DFT (PBEsol) predicts that AuSn₄InSb₄ in P2 (pressure: 6 GPa) has a density of states within about 0.2 eV of the Fermi level of 0.474 states/eV per atom.
optB88-vdW predicts that MgO in Pm-3m (pressure: 16 GPa) has a hole mass (harmonic mean over directions) of 1.268 m_e.
DFT (r2SCAN) predicts that Hf₅Mn₄Fe in P4/mmm (remark: doubtful) has an orbital moment of the most magnetic element of -0.077 μB.
DFT (PBEsol) predicts that Cs₂LiInCl₆ in Fm-3m (remark: doubtful) has a hole mass (harmonic mean over directions) of 1.325 m_e.
PBEsol+DMFT gives Co₂Ru₂Ni₃ in R3m a largest lasting moment of a d shell in the paramagnet of 1.201 μB, a largest instantaneous moment of a d shell of 1.737 μB and a mass enhancement of the quasiparticles of 2.381.
OFR2 gives Ti5In2Sn in I4/mmm a calculated band gap of 0.00 eV.
DFT-LDA predicts that β-quartz GeO₂ has an electron effective mass of 0.59 m_e.
DFT (r2SCAN) predicts that scheelite-type LuVO4 in I41/a (-3.6% biaxial strain in the (110) plane) (remark: doubtful) has an electron effective mass of 1.71 m_e.
DFT (r2SCAN) gives BaCaBiBr in R-3m (-1.5% [1-100] uniaxial strain) a hole mass (harmonic mean over directions) of 1.355 m_e, an energy relative to the unstrained cell of 0.891 meV/atom and a uniaxial stress, positive in tension of -0.443 GPa.
DFT (PBEsol) gives Ba2HfOS3 in Immm (-1% biaxial strain in the (001) plane) a volume of 23.2 Å³/atom.
MS-B86bl gives TiTa₂Al₂ in P4/mbm a density of states within about 0.2 eV of the Fermi level of 0.628 states/eV per atom.
MACE-MPA-0 (machine-learned potential) gives TlYbS₂ in P6₃/mmc (in the CsYbS₂ lattice) a bulk modulus of 14 GPa.